DFT results

orthorhombic CrV16O41 in #25 was studied in r2SCAN+U+rVV10, where its net moment equals 0.1 μB/atom.
Within r²SCAN, Sr2CuF8 in P-1 is found to have a net moment of 0.1 μB/atom.
tetragonal Ti2VB2 in #127 was studied in r²SCAN, where its net moment equals 0.0 μB/atom.
Within r2SCAN+U, FrCoVF6 in C2/m is found to have a net moment of 0.1 μB/atom.
HfCrRuAl in F-43m was studied in r²SCAN, where its net moment equals 0.8 μB/atom.
Within r2SCAN+U, monoclinic Sr2CrSbO6 in #14 is found to have a net moment of 0.0 μB/atom.
Within r²SCAN, tetragonal Fe5Ni2Pt in #139 is found to have a net moment of 2.1 μB/atom.
V2Ni9Ge in P4/mmm was studied in r²SCAN, where its net moment equals 0.0 μB/atom.
Within r2SCAN+U, triclinic Bi2MnInO6 in #1 is found to have a net moment of 0.4 μB/atom.
rhombohedral EuPuF6 in #166 was studied in r2SCAN+U, where its net moment equals 1.4 μB/atom.
La2CoPt3Si4 in P-4m2 was studied in r²SCAN, where its net moment equals 0.0 μB/atom.
orthorhombic Ni8PtGe2 in #71 was studied in r²SCAN, where its net moment equals 0.0 μB/atom.
orthorhombic Hf2Ti3Sn in #69 was studied in r²SCAN, where its net moment equals 0.0 μB/atom.
BaFe2(SeO3)4 in P2/c was studied in r2SCAN+U, where its net moment equals 0.0 μB/atom.
Ag2PdRuF8 in P-1 was studied in r²SCAN, where its net moment equals 0.0 μB/atom.
Mo5Cr4 in I4/mmm was studied in r²SCAN, where its net moment equals 0.0 μB/atom.
orthorhombic OsOF4 in #19 was studied in r2SCAN+rVV10, where its net moment equals 0.0 μB/atom.
tetragonal Ni4Au3 in #139 was studied in r²SCAN, where its net moment equals 0.0 μB/atom.
tetragonal NiPt4CuGa2 in #123 was studied in r²SCAN, where its net moment equals 0.0 μB/atom.
Within r²SCAN, YPu3N4 in Cmmm is found to have a net moment of 1.8 μB/atom.
rhombohedral Na4Y3NpS8 in #166 was studied in r²SCAN, where its net moment equals 0.2 μB/atom.
tetragonal Ca2Cu3O4Br2 in #139 was studied in r²SCAN, where its net moment equals 0.1 μB/atom.
Within r²SCAN, half-Heusler GdAuPb is found to have a net moment of 0.0 μB/atom.
Within r²SCAN, cubic Sc4RhZn in #216 is found to have a net moment of 0.0 μB/atom.